Calculated properties

crystal  system  theory  remark  result
H3O⁺-mediated Si–O bond hydrolysis in Si(OH)2F–OSi(OH)3 (SiO2 cluster model) in aqueous solution  no explicit water beyond the model, etchant concentration 1 mol·L⁻¹, associative mechanism  DLPNO-CCSD(T)/CBS//B3LYP-D4 plus ωB97M-V/SMD solvation  this method missed its lab check; with so few waters the barrier may be far off  effective activation Gibbs energy at 25 °C (maximum rise above the lowest preceding minimum, reactants included) 97.7 kJ mol⁻¹; common logarithm of the transition-state theory (TST) rate per bond per second in 1 molar etchant at 25 °C -4.3
non-crystalline Ga2O3  Ga atom (bonded to 6 O at 1.87 to 2.22 Å), defect-free quenched configuration #8  LAK on r²SCAN geometries  such values missed their lab check; a learned potential made the glass  quadrupole interaction constant C_Q of the ⁷¹Ga nucleus 9.0 MHz